Computed values

orthorhombic Ir5Ti (No. 65), (1 0 0)-oriented surface, 7.6 Å slab by optPBE-vdW → density of states N(E) averaged over approximately EF ± 0.2 eV 1.171 states/eV per atom
monoclinic GeSeTe (No. 11), nanosheet, 2 layers thick by rVV10 → density of states N(E) averaged over approximately EF ± 0.2 eV 0.047 states/eV per atom
trigonal CHf6N2 (No. 162) by r²SCAN → density of states N(E) averaged over approximately EF ± 0.2 eV 0.772 states/eV per atom
monoclinic Bi3Ca2In2 (No. 12) by HSE03 → density of states N(E) averaged over approximately EF ± 0.2 eV 0.210 states/eV per atom
tetragonal Cu8Ni (No. 139), (0 0 1)-oriented surface, 7.1 Å slab by N12 (remark: doubtful) → density of states N(E) averaged over approximately EF ± 0.2 eV 0.341 states/eV per atom
tetragonal FeRhTi4 (No. 123), (1 1 0)-oriented surface, 6.4 Å slab by r²SCAN+rVV10 → density of states N(E) averaged over approximately EF ± 0.2 eV 1.095 states/eV per atom
rhombohedral C2Hf3N2Zr (No. 160), (11-20)-oriented surface, 4.8 Å slab by vdW-DF-cx → density of states N(E) averaged over approximately EF ± 0.2 eV 0.344 states/eV per atom
hexagonal AlBaCu2 (No. 194) by r²SCAN+SOC → density of states N(E) averaged over approximately EF ± 0.2 eV 0.510 states/eV per atom
tetragonal Au4Lu (No. 87) by PBEsol → density of states N(E) averaged over approximately EF ± 0.2 eV 0.261 states/eV per atom
tetragonal MoTa2 (No. 139), (1 1 0)-oriented surface, 4.5 Å slab by PBEsol (remark: doubtful) → density of states N(E) averaged over approximately EF ± 0.2 eV 1.274 states/eV per atom
tetragonal Ga2Sc2Zr (No. 127), (1 0 0)-oriented surface, 11.4 Å slab by LDA → density of states N(E) averaged over approximately EF ± 0.2 eV 1.277 states/eV per atom
tetragonal Cu3Pd (No. 139) by HSE06 → density of states N(E) averaged over approximately EF ± 0.2 eV 0.223 states/eV per atom, average electron speed at the Fermi level 11.43 10⁵ m/s